Simulation summary

Compound & Space group & Functional & Minimum swap energy ΔE$_{swap}$ over pairs of unlike atoms [eV] \\
\hline
AgHg$_{2}$GaS$_{4}$ & I$\bar{4}$2m & hybrid DFT (HSE06) & 0.24 \\